Calculated properties

At the DFT (r2SCAN) level, O12 V2 W3 (Cmm2) shows a crystal density of 7.28 g/cc, a signed distance to the hull of all other phases (positive above) of 87 meV/atom, an E_coh of 6.31 eV/atom and a N(E_F) of 0.19 per eV per atom.

At the DFT (PBEsol) level, half-Heusler CuCdSb shows a crystal density of 8.07 g/cc, a signed distance to the hull of all other phases (positive above) of 1 meV/atom and a N(E_F) of 0.30 per eV per atom.

According to DFT-LDA, Au2 Ir2 Pa1 Rh1 (C2/m) has a crystal density of 18.89 g/cc, a signed distance to the hull of all other phases (positive above) of 63 meV/atom and a N(E_F) of 0.58 per eV per atom.

According to DFT (r2SCAN), Al3 N6 Pm8 (P21/m) has a crystal density of 6.94 g/cc, a signed distance to the hull of all other phases (positive above) of 41 meV/atom and a N(E_F) of 0.26 per eV per atom.

At the DFT (PBEsol) level, Cu3 Li1 (P63/mmc) shows a crystal density of 7.20 g/cc, a signed distance to the hull of all other phases (positive above) of 14 meV/atom and a N(E_F) of 0.25 per eV per atom.

At the DFT (r2SCAN) level, Al4 N5 Y1 (R3m) shows a crystal density of 3.86 g/cc, a signed distance to the hull of all other phases (positive above) of 178 meV/atom and an E_coh of 5.76 eV/atom.

At the DFT (r2SCAN) level, Al2 Fe1 Rh1 (I4/mmm) shows a crystal density of 6.81 g/cc, a signed distance to the hull of all other phases (positive above) of 30 meV/atom, an E_coh of 5.00 eV/atom and a N(E_F) of 0.23 per eV per atom.

At the r2SCAN+rVV10 level, Al1 Se4 V2 (P-1) shows a crystal density of 5.37 g/cc, a signed distance to the hull of all other phases (positive above) of 23 meV/atom and an E_coh of 4.50 eV/atom.

At the revTPSS level, ordered RhIn0.5Ga0.5 (P4/mmm) shows a crystal density of 10.97 g/cc and a N(E_F) of 0.31 per eV per atom.

According to DFT (r2SCAN), Cu15 Se8 (P21) has a crystal density of 6.79 g/cc, a signed distance to the hull of all other phases (positive above) of 72 meV/atom, an E_coh of 3.51 eV/atom and a N(E_F) of 0.38 per eV per atom.

At the DFT (r2SCAN) level, Be2 Mg1 N2 (P-3m1) shows a crystal density of 3.08 g/cc, a signed distance to the hull of all other phases (positive above) of -94 meV/atom and an E_coh of 4.98 eV/atom.

At the r2SCAN+rVV10 level, ordered In0.25Ga0.75Te (P21/c) shows a crystal density of 5.46 g/cc and an E_coh of 3.13 eV/atom.